First-principles data

| formula | case | method | equilibrium length of the newly formed N-Al bond in the optimized product structure [Å] |
|---|---|---|---|
| alpha-AlF3 (01-12), 6-fold coordinated site | ligand transfer F* + Si(CH3)3(NMe2) → NMe2* + SiF(CH3)3, which hands NMe2 to a top Al atom (originally bonded to 6 F), 1.92 nm² cell | r2SCAN+rVV10 | 1.83 |